Calculated properties

## NaGeVO5 (space group P21/c)
r2SCAN+rVV10 results
mean refractive index change per unit pressure: 9.55 10⁻³ per GPa
largest stress-optical coefficient: 7.75 per TPa
maximum acousto-optic figure of merit M<sub>2</sub> for longitudinal waves: 21.43 10⁻¹⁵ s³/kg
maximum n⁷p²/(ρv) for Brillouin scattering: 454 10⁻⁹ m² s/kg

## Cs<sub>2</sub>(NO<sub>3</sub>)Br (space group Pnma)
r2SCAN+rVV10 results
mean refractive index change per unit pressure: 32.74 10⁻³ per GPa
maximum acousto-optic figure of merit M<sub>2</sub> for longitudinal waves: 36.47 10⁻¹⁵ s³/kg
maximum n⁷p²/(ρv) for Brillouin scattering: 300.3 10⁻⁹ m² s/kg